Calculated properties

Formula	System	Method	Remark	Segregation energy from an interstitial site in bulk NiAl (negative if bound) [eV]
interstitial N at the metastable form of the coincidence interface of NiAl(110) with N-terminated wurtzite AlN(000-1)	most stable interstitial site that displaces no host atom, one solute atom per 0.93 nm², matched at 8:11 surface cells, rotated by 12.4°, AlN strained by 3.7% and -2.7%	DFT-r2SCAN	not checked against measurements; an idealized interface, with no sites tried inside the AlN; the clean interface may be only metastable; may depend strongly on the coverage	-1.72